DFT results

[r²SCAN] amorphous In-Zn oxide (In:Zn = 2:1), In atom (bonded to 6 O at 2.11 to 2.48 Å), defect-free, quenched sample 8 (remark: such values missed their lab check, which had only other elements; a learned potential made the glass): C_Q (e²qQ/h) of ¹¹⁵In = 157 MHz, asymmetry η_Q of the quadrupole coupling tensor = 0.40
[LAK on r2SCAN geometries] a-In–Ga–Zn–O with cation ratio In:Ga:Zn = 3:2:1, In atom (bonded to 6 O; 3.87 Å from the defect) at interstitial H (charge -1; as a hydroxyl; nearest metals Ga at 2.4 Å, In at 2.8 Å, In at 3.0 Å, In at 3.2 Å and Ga at 3.2 Å) (remark: such values missed their lab check, which had only other elements; a learned potential made the glass; it may ionize in a larger cell; metals trap two of the electrons, and in HSE06 such forms are almost never as stable as charge +1; includes a lasting rearrangement of the glass): C_Q (e²qQ/h) of ¹¹⁵In = 186 MHz
[LAK on r2SCAN geometries] indium gallium oxide (amorphous, 2 In per 1 Ga), In atom (bonded to 5 O; 3.47 Å from the defect) at interstitial H (charge -1; as H on metal; nearest metals Ga at 1.6 Å, In at 2.3 Å, In at 2.9 Å, In at 3.5 Å and In at 3.6 Å) (remark: such values missed their lab check, which had only other elements; a learned potential made the glass; usually not the lowest form at this charge; includes a lasting rearrangement of the glass): C_Q (e²qQ/h) of ¹¹⁵In = 190 MHz
[HSE06 on r2SCAN geometries] a-In–Ga–Zn–O with cation ratio In:Ga:Zn = 3:1:1, In atom (bonded to 6 O; 2.11 Å from the defect) at an O vacancy (charge +2; the missing O was bonded to 2 In and 1 Ga; nearest metals Ga at 1.7 Å, In at 2.1 Å, In at 2.3 Å, In at 3.2 Å and Ga at 3.3 Å) (remark: such values missed their lab check, which had only other elements; a learned potential made the glass): C_Q (e²qQ/h) of ¹¹⁵In = -199 MHz
[r²SCAN] indium zinc oxide (amorphous, 5 In per 1 Zn), In atom (bonded to 6 O at 2.12 to 2.34 Å) (the 2nd highest in coupling of 3 such), pristine, quenched model 4 (remark: such values missed their lab check, which had only other elements; a learned potential made the glass; the sign means little, as η is near 1): C_Q (e²qQ/h) of ¹¹⁵In = -128 MHz, asymmetry η_Q of the quadrupole coupling tensor = 0.99
[LAK on r2SCAN geometries] In2O3 in the amorphous phase, In atom (bonded to 5 O; 3.08 Å from the defect) at interstitial H (charge -1; as H on metal; nearest metals In at 1.8 Å, In at 2.0 Å, In at 2.9 Å, In at 3.1 Å and In at 3.1 Å) (remark: such values missed their lab check, which had only other elements; a learned potential made the glass; usually not the lowest form at this charge; includes a lasting rearrangement of the glass): C_Q (e²qQ/h) of ¹¹⁵In = 270 MHz
[r²SCAN] a-In–Ga–Zn–O with cation ratio In:Ga:Zn = 2:3:1, In atom (bonded to 5 O at 2.05 to 2.52 Å), pristine, quenched model 8 (remark: such values missed their lab check, which had only other elements; a learned potential made the glass): C_Q (e²qQ/h) of ¹¹⁵In = 205 MHz, asymmetry η_Q of the quadrupole coupling tensor = 0.60
[HSE06 on r2SCAN geometries] indium gallium oxide (amorphous, 3 In per 1 Ga), In atom (with a share of the trapped electrons; neighbours O at 2.06, 2.09, 2.11 and 2.25 Å; nearest metal In at 2.85 Å; 6.52 Å from the defect) at interstitial H (charge -1; as a hydroxyl; nearest metals In at 2.5 Å, In at 2.5 Å, In at 2.6 Å, In at 2.8 Å and In at 3.2 Å) (remark: such values missed their lab check, which had only other elements; a learned potential made the glass; metals trap two of the electrons, and in HSE06 such forms are almost never as stable as charge +1; includes a lasting rearrangement of the glass): C_Q (e²qQ/h) of ¹¹⁵In = -267 MHz, asymmetry η_Q of the quadrupole coupling tensor = 0.48
[HSE06 on r2SCAN geometries] amorphous In-Ga-Zn oxide (In:Ga:Zn = 10:1:1), In atom (neighbours O at 2.10, 2.11, 2.23 and 2.51 Å; H at 1.79 Å; nearest metal In at 3.30 Å; 1.79 Å from the defect) at interstitial H (charge -1; as H on metal; nearest metals In at 1.8 Å, Ga at 2.3 Å, In at 2.9 Å, In at 2.9 Å and In at 3.7 Å) (remark: such values missed their lab check, which had only other elements; a learned potential made the glass; usually not the lowest form at this charge): C_Q (e²qQ/h) of ¹¹⁵In = -363 MHz, asymmetry η_Q of the quadrupole coupling tensor = 0.71
[r²SCAN] a-In–Ga–Zn–O with cation ratio In:Ga:Zn = 2:1:3, In atom (bonded to 5 O; 2.96 Å from the defect) at an O vacancy holding one H (charge +1; as H on metal; the missing O was bonded to 1 In, 1 Ga and 1 Zn; nearest metals Zn at 1.9 Å, In at 2.2 Å, In at 3.0 Å, Zn at 3.1 Å and Zn at 3.1 Å) (remark: such values missed their lab check, which had only other elements; a learned potential made the glass; includes a lasting rearrangement of the glass): C_Q (e²qQ/h) of ¹¹⁵In = 241 MHz, asymmetry η_Q of the quadrupole coupling tensor = 0.67
[LAK on r2SCAN geometries] a-In–Ga–Zn–O with cation ratio In:Ga:Zn = 4:1:1, In atom (bonded to 6 O; 3.90 Å from the defect) at an O vacancy (charge +2; the missing O was bonded to 2 In, 1 Ga and 1 Zn; nearest metals Zn at 2.2 Å, Ga at 2.3 Å, In at 2.5 Å, In at 2.5 Å and Ga at 3.2 Å) (remark: such values missed their lab check, which had only other elements; a learned potential made the glass; includes a lasting rearrangement of the glass): C_Q (e²qQ/h) of ¹¹⁵In = -186 MHz
[HSE06 on r2SCAN geometries] amorphous In-Ga oxide (In:Ga = 1:2), In atom (bonded to 5 O at 2.10 to 2.26 Å), defect-free, quenched sample 6 (remark: such values missed their lab check, which had only other elements; a learned potential made the glass; the sign means little, as η is near 1): C_Q (e²qQ/h) of ¹¹⁵In = -235 MHz